Relaxed structures from a DFT study of the aqueous cleavage of the Si-N bond of SiCl(OH)2-NHSiH3 (a cluster model of nitride with leftover Cl) by HF2⁻ with NH4⁺; 3 further explicit waters, its parts already together

They can include metastable forms and fragments. Learned potentials proposed many of the starting structures.

The reactants' complex (1 Cl, 2 F, 17 H, 2 N, 5 O and 2 Si atoms, singlet), relaxed in B3LYP-D4 in a continuum of water:
29
pbc="F F F"
O -1.313 0.24 -0.462
Si -0.231 -0.145 -1.617
O 1.306 -0.275 -1.101
Cl -0.252 1.423 -3.012
N -0.733 -1.619 -2.283
Si -2.31 -2.355 -2.305
F 1.806 1.148 3.074
F 1.384 2.77 1.489
N 1.369 -1.228 1.665
O 2.698 1.893 -0.63
O -1.118 2.603 0.654
O -1.45 -1.549 1.678
H -1.272 1.15 -0.028
H 1.855 0.561 -0.965
H -0.006 -2.141 -2.776
H -3.349 -1.305 -2.432
H -2.591 -3.134 -1.072
H -2.37 -3.273 -3.467
H 1.614 1.905 2.359
H 1.521 -1 0.665
H 0.355 -1.448 1.794
H 1.947 -2.029 1.937
H 1.612 -0.397 2.241
H 2.225 2.298 0.142
H 2.63 2.544 -1.345
H -0.194 2.694 1.002
H -1.696 2.707 1.425
H -1.898 -1.136 2.432
H -1.539 -0.902 0.942

The products' complex (1 Cl, 2 F, 17 H, 2 N, 5 O and 2 Si atoms, singlet), relaxed in B3LYP-D4 in a continuum of water:
29
pbc="F F F"
O 2.516 -0.301 1.556
Si 2.286 0.334 0.044
O 1.051 1.378 -0.304
Cl 3.616 2.214 0.695
N -0.83 -0.251 -2.469
Si -1.118 1.434 -2.792
F 3.407 0.046 -1.09
F 1.367 -0.984 -0.437
N -1.335 0.731 1.245
O -2.498 -1.254 -0.404
O 0.178 -1.023 2.922
O -0.457 -2.77 0.816
H 3.075 0.24 2.135
H -0.002 -0.473 -1.911
H -0.847 -0.864 -3.286
H 0.066 2.19 -3.279
H -1.617 2.1 -1.565
H -2.17 1.49 -3.837
H 1.267 2.316 -0.189
H -1.903 0.071 0.663
H -0.906 0.197 2.028
H -0.571 1.113 0.66
H -1.919 1.491 1.606
H -2.002 -0.934 -1.203
H -1.884 -1.906 0.006
H 1.069 -0.803 2.57
H 0.283 -1.127 3.879
H -0.349 -2.31 1.676
H 0.227 -2.345 0.267

An intermediate (1 Cl, 2 F, 17 H, 2 N, 5 O and 2 Si atoms, singlet), relaxed in B3LYP-D4 in a continuum of water:
29
pbc="F F F"
O -0.161 -3.163 -1.038
Si -0.288 -1.561 -0.605
O 0.676 -0.466 -1.391
Cl -1.826 -1.3 -2.399
N -1.535 -1.024 0.494
Si -1.731 -1.68 2.103
F 0.811 -1.751 0.727
F -0.579 3.264 -0.469
N -0.275 1.714 -2.77
O 3.021 0.498 -0.404
O 1.702 0.52 2.014
O -0.686 1.606 1.239
H 0.444 -3.66 -0.466
H 1.531 -0.187 -0.972
H -2.426 -0.842 0.03
H -1.495 -3.146 2.156
H -0.819 -1.032 3.073
H -3.132 -1.409 2.511
H -0.434 2.408 -2.013
H 0.094 0.833 -2.329
H 0.398 2.086 -3.447
H -1.16 1.512 -3.247
H -1.052 0.748 0.897
H 3.16 1.373 -0.798
H 2.737 0.672 0.52
H 2.005 0.488 2.934
H 1.426 -0.392 1.786
H 0.209 1.359 1.585
H -0.614 2.528 0.28

An intermediate (1 Cl, 2 F, 17 H, 2 N, 5 O and 2 Si atoms, singlet), relaxed in B3LYP-D4 in a continuum of water:
29
pbc="F F F"
O 0.33 -1.212 -0.642
Si -1.16 -0.754 -1.12
O -1.663 0.824 -1.216
Cl -0.536 -0.659 -3.384
N -1.803 -0.815 0.676
Si -3.414 -0.077 1.03
F -2.213 -1.926 -1.531
F -0.166 0.493 2.349
N 2.21 -0.425 1.783
O 0.121 2.35 0.507
O 2.651 1.491 -0.293
O 2.496 -0.617 -2.196
H 1.096 -1.106 -1.253
H -1.799 -1.797 0.98
H -1.106 -0.338 1.316
H -4.321 -0.343 -0.104
H -3.206 1.365 1.247
H -3.919 -0.725 2.26
H -1.581 1.233 -2.092
H 1.239 -0.102 2.089
H 0.015 1.715 1.265
H 2.86 -0.429 2.574
H 2.152 -1.367 1.385
H -0.527 2.024 -0.145
H 1.74 1.832 -0.12
H 2.568 0.87 -1.044
H 2.54 0.238 1.046
H 2.125 -0.548 -3.092
H 3.273 -1.193 -2.277
